With r2SCAN+rVV10, we obtain for C14H13N3O (space group P21) a nearest neighbours (C–H) of 1.08 Å, a nearest neighbours (N–N) of 1.33 Å, a nearest neighbours (C–N) of 1.35 Å, a nearest neighbours (C–O) of 1.35 Å and a nearest neighbours (C–C) of 1.38 Å.

Calculations on Ba2CuMgSb2F14 (space group P-1) with r2SCAN+U yield a nearest neighbours (Cu–F) of 1.86 Å, a nearest neighbours (Mg–F) of 1.91 Å, a nearest neighbours (Sb–F) of 2.01 Å and a nearest neighbours (Ba–F) of 2.49 Å.

With DFT (r2SCAN), we obtain for BaPd2Si2 (space group C2/m) a nearest neighbours (Pd–Si) of 2.41 Å and a nearest neighbours (Ba–Pd) of 3.40 Å.

With DFT (r2SCAN), we obtain for Sc3TiTa3N8 (space group R-3m) a nearest neighbours (Ti–N) of 2.08 Å, a nearest neighbours (Ta–N) of 2.14 Å and a nearest neighbours (Sc–N) of 2.20 Å.

Calculations on KAsBr3 (space group C2/m) with r2SCAN+rVV10 yield a nearest neighbours (As–Br) of 2.37 Å and a nearest neighbours (K–Br) of 3.18 Å.

With r2SCAN+rVV10, we obtain for KAcNb6Cl18 (space group R3) a nearest neighbours (Nb–Cl) of 2.45 Å, a nearest neighbours (Ac–Cl) of 2.86 Å and a nearest neighbours (K–Cl) of 3.28 Å.

With DFT (r2SCAN), we obtain for YZr5N6 (space group C2/m) a nearest neighbours (Zr–N) of 2.27 Å and a nearest neighbours (Y–N) of 2.36 Å.

Calculations on Ba2Pt3In5 (space group Ibam) with DFT (r2SCAN) yield a nearest neighbours (Pt–In) of 2.69 Å and a nearest neighbours (Ba–Pt) of 3.51 Å.

With r2SCAN+rVV10, we obtain for Cs2CuI3Br (space group Immm) a nearest neighbours (Cu–I) of 2.70 Å, a nearest neighbours (Cu–Br) of 2.81 Å and a nearest neighbours (Cs–Br) of 3.70 Å.

Calculations on K3TlCo2F9 (space group P-3m1) with r2SCAN+U yield a nearest neighbours (Co–F) of 1.99 Å, a nearest neighbours (Tl–F) of 2.36 Å and a nearest neighbours (K–F) of 2.82 Å.

With DFT (r2SCAN), we obtain for RbLi6IrO6 (space group R-3m) a nearest neighbours (Li–O) of 1.92 Å, a nearest neighbours (Ir–O) of 2.01 Å and a nearest neighbours (Rb–Li) of 2.97 Å.

Calculations on CsHgCo2Br8 (space group R-3) with r2SCAN+U+rVV10 yield a nearest neighbours (Co–Br) of 2.37 Å, a nearest neighbours (Hg–Br) of 2.79 Å and a nearest neighbours (Cs–Br) of 3.79 Å.